DFT results

Calculations on gas-phase N₂⁺ formation via e⁻ + Ni(CO)₃(N₂) → Ni(CO)₃ + N₂⁺ + 2e⁻ with ωB97M-V//ωB97X-D3(BJ) (remark: not checked against measurements) yield a thermochemical threshold energy at 0 K of 16.14 eV.
With B2GP-PLYP-D3(BJ)//ωB97X-D3(BJ), we obtain for the gas-phase dissociative ionization e⁻ + NbO(OMe) → Nb(OMe)⁺ + O + 2 e⁻ (remark: not checked against measurements) a thermochemical threshold energy at 0 K of 13.71 eV.
With ωB97M-V//ωB97X-D3(BJ), we obtain for H⁺ fragment ion production via e⁻ + SiH₃(NiPr₂) → SiH₂(NiPr₂) + H⁺ + 2e⁻ in the gas phase (remark: not checked against measurements) a thermochemical threshold energy at 0 K of 17.25 eV.
Calculations on ion-pair production in the gas phase (e + TaCl₃ → TaCl₂⁺ + Cl⁻ + e) with CCSD(T)//ωB97X-D3(BJ) (remark: not checked against measurements; a ground state's spin is unsure) yield a thermochemical threshold energy at 0 K of 9.09 eV.
With CCSD(T)//ωB97X-D3(BJ), we obtain for dissociative electron ionisation of isolated Co(NH₂) (products: Co, NH₂⁺, 2 e⁻) (remark: not checked against measurements) a thermochemical threshold energy at 0 K of 14.08 eV.
Calculations on the gas-phase dissociative electron attachment e⁻ + SnMe(NMe2)3 → Sn(NMe2)3 + CH3⁻ with ωB97M-V//ωB97X-D3(BJ) (remark: not checked against measurements) yield a thermochemical threshold energy at 0 K of 2.67 eV.
With PBE0-D3(BJ)//ωB97X-D3(BJ), we obtain for the gas-phase dissociative ionization e⁻ + Si(CH2Ph)(OMe)3 → Si(OMe)3⁺ + CH2Ph + 2 e⁻ (remark: not checked against measurements) a thermochemical threshold energy at 0 K of 9.63 eV.
With ωB97M-V//ωB97X-D3(BJ), we obtain for the gas-phase dipolar dissociation e⁻ + CaI → Ca⁺ + I⁻ + e⁻ (remark: not checked against measurements) a thermochemical threshold energy at 0 K of 5.81 eV.
Calculations on the gas-phase ion-pair formation e⁻ + SiMe(OMe) → SiMe⁺ + OCH3⁻ + e⁻ with CCSD(T)//ωB97X-D3(BJ) (remark: not checked against measurements) yield a thermochemical threshold energy at 0 K of 10.23 eV.
With ωB97M-V//ωB97X-D3(BJ), we obtain for the CFCFO + O⁻ channel of DEA to gaseous (COF)₂ (parent molecule: oxalyl fluoride) (remark: not checked against measurements; a ground state's spin is unsure) a thermochemical threshold energy at 0 K of 6.21 eV.
With PBE0-D3(BJ)//ωB97X-D3(BJ), we obtain for the gas-phase dissociative electron attachment e⁻ + SiH2(NHtBu)2 → SiH(NHtBu)2 + H⁻ (remark: not checked against measurements) a thermochemical threshold energy at 0 K of 3.17 eV.
Calculations on CF₃⁻ formation through loss of neutral OH in DEA to gaseous CF₃OH (parent molecule: trifluoromethanol) with B2GP-PLYP-D3(BJ)//ωB97X-D3(BJ) (remark: not checked against measurements) yield a thermochemical threshold energy at 0 K of 3.09 eV.
Calculations on the Al(PH₃) + H⁻ channel of DEA to gaseous AlH(PH₃) with ωB97M-V//ωB97X-D3(BJ) (remark: not checked against measurements) yield a thermochemical threshold energy at 0 K of 2.31 eV.
With B2GP-PLYP-D3(BJ)//ωB97X-D3(BJ), we obtain for the gas-phase dissociative ionization e⁻ + Ga(allyl)2 → Ga(allyl) + allyl⁺ + 2 e⁻ (remark: not checked against measurements) a thermochemical threshold energy at 0 K of 8.61 eV.
Calculations on the gas-phase ion-pair formation e⁻ + AlMe3(NH3) → AlMe3⁻ + NH3⁺ + e⁻ with CCSD(T)//ωB97X-D3(BJ) (remark: not checked against measurements) yield a thermochemical threshold energy at 0 K of 11.16 eV.
With B2GP-PLYP-D3(BJ)//ωB97X-D3(BJ), we obtain for the gas-phase dissociative electron attachment e⁻ + SbCl2(NHMe) → SbCl2 + NHMe⁻ (remark: not checked against measurements) a thermochemical threshold energy at 0 K of 2.29 eV.